DFT results

Crystal & Case & Method & Remark & Result \\
\hline
Al segregated at the Σ5 (210)[001] symmetric tilt grain boundary in bcc Mo & one impurity atom per 0.89 nm² & PBEsol & only its sign in r2SCAN was checked against measurements & Rice-Wang change in the work of separation per solute atom (negative if embrittling) (solute at its most stable site on either fracture surface) -1.10 eV \\
sulfur at the asymmetric Σ9 (111)/(-1-15)[1-10] tilt boundary in face-centered cubic copper & one impurity atom per 1.00 nm² & RPBE & only its sign in r2SCAN was checked against measurements & Rice-Wang change in the work of separation per solute atom (negative if embrittling) (solute left where the cleavage finds it) -1.25 eV \\
Si substituting for Al at the Σ3 (111)[1-10] symmetric tilt grain boundary in CsCl-type RuAl & one solute atom per 0.62 nm² & RPBE & not checked against measurements; the fracture surfaces are metastable & Rice-Wang change in the work of separation per solute atom (negative if embrittling) (solute at its most stable site on either fracture surface) -0.48 eV \\
fluorine interstitial impurity at the Σ3 (112)[1-10] symmetric tilt grain boundary of CsCl-type NiAl & one impurity atom per 0.80 nm² & r²SCAN & not checked against measurements & Rice-Wang change in the work of separation per solute atom (negative if embrittling) (solute at its most stable site on either fracture surface) -3.86 eV; change in the work of separation per area (solute at its most stable site on either fracture surface) -0.77 J/m²; free-surface segregation energy from an interstitial site in bulk NiAl (negative if bound) (solute at its most stable site on either fracture surface) -4.72 eV \\
Co solute atom at the [001] symmetric tilt Σ5 (310) grain boundary in face-centred cubic Ir & one impurity atom per 0.94 nm² & PBEsol & only its sign in r2SCAN was checked against measurements & Rice-Wang change in the work of separation per solute atom (negative if embrittling) (solute at its most stable site on either fracture surface) -0.37 eV \\
Co at the Σ13 (31-40)[0001] symmetric tilt grain boundary in hcp Ru & one solute atom per 0.83 nm² & r²SCAN & only its sign was checked against measurements; the host has moments that may be an artifact & Rice-Wang change in the work of separation per solute atom (negative if embrittling) (solute left where the cleavage finds it) -0.07 eV; change in the work of separation per area (solute left where the cleavage finds it) -0.01 J/m² \\
Cu-doped Σ3 (111)[1-10] symmetric tilt grain boundary of fcc Al & one impurity atom per 0.83 nm² & RPBE & only its sign in r2SCAN was checked against measurements & Rice-Wang change in the work of separation per solute atom (negative if embrittling) (solute left where the cleavage finds it) 0.07 eV \\